Computed values

We ran DFT-HSE06 on Ca20InHg11 (Cmm2) and found that its density of states within about 0.4 eV of the Fermi level is 0.684 states/eV per atom.

We ran DFT-r2SCAN on a substitutional O impurity at the C site (O_C) (next to 3 Hf and 3 Zr) in ordered Hf1.5Zr0.5CN (R3m) (1 in 8) and found that its density of states within about 0.4 eV of the Fermi level is 0.245 states/eV per atom.

We ran BEEF-vdW on Sc2AuAl3 (R-3m) and found that its density of states within about 0.4 eV of the Fermi level is 0.733 states/eV per atom.

When Na substituting for Ag in hcp Ag (P63/mmc) (1 in 36) is calculated with DFT-PBEsol, the density of states within about 0.4 eV of the Fermi level is 0.286 states/eV per atom.

We ran r2SCAN+rVV10 on a neutral Mn interstitial (Mn_i) in Mn (P6_3/mmc) (36-atom cell) and found that its density of states within about 0.4 eV of the Fermi level is 1.167 states/eV per atom.

We ran LAK on HfNi2Si2 (I4/mmm) and found that its density of states within about 0.4 eV of the Fermi level is 0.541 states/eV per atom.

We ran DFT-PBEsol on a neutral Al-on-Co antisite (Al_Co) in CoAl3 (Cmcm) (24-atom cell) and found that its density of states within about 0.4 eV of the Fermi level is 0.338 states/eV per atom.

We ran r2SCAN+SOC on ZrIr5P (P4/mmm) and found that its density of states within about 0.4 eV of the Fermi level is 0.551 states/eV per atom.

When Ca4Cu3Al (Pmm2) is calculated with optB88-vdW, the density of states within about 0.4 eV of the Fermi level is 0.670 states/eV per atom.

We ran DFT-r2SCAN on a neutral Pt vacancy defect (Vac_Pt) in PtGe2 (P-1) (36-atom cell) and found that its density of states within about 0.4 eV of the Fermi level is 0.395 states/eV per atom.

When ordered Hf0.5Zr0.5Si (Amm2) is calculated with DFT-r2SCAN, the density of states within about 0.4 eV of the Fermi level is 0.301 states/eV per atom.

When a substitutional Mn impurity at the vanadium site (Mn_V) (12-fold site) in V3Mo3B4 (C2) (1 in 9) is calculated with HLE17 (remark: doubtful), the density of states within about 0.4 eV of the Fermi level is 0.428 states/eV per atom, the spin polarisation near the Fermi level is 9.32 %, the net spin moment of the cell is 4.335 μB and the largest spin moment on one atom is 3.429 μB.

We ran HISS+SOC on Ti3Ag3S8 (R-3m) and found that its density of states within about 0.4 eV of the Fermi level is 0.241 states/eV per atom.

We ran rev-vdW-DF2 on a substitutional Ga impurity at the Zn site (Ga_Zn) in Ca3Cu2Zn2Sb4 (P-3m1) (1 in 6) and found that its density of states within about 0.4 eV of the Fermi level is 0.187 states/eV per atom.

When TaMo3Se8 (Pm) is calculated with r2SCAN+rVV10, the density of states within about 0.4 eV of the Fermi level is 0.306 states/eV per atom.

When a neutral Sc-on-Ir antisite (Sc_Ir) in Sc3Ir3Ge2Si (P31m) (27-atom cell) is calculated with rev-vdW-DF2, the density of states within about 0.4 eV of the Fermi level is 0.336 states/eV per atom.